Task: estimate the the study of a defect (r2SCAN, against HSE06's band edges) result for a N interstitial (N(i)) in ZB InP.
Answer: defect formation energy at mid-gap under the most favorable growth conditions 3.47 eV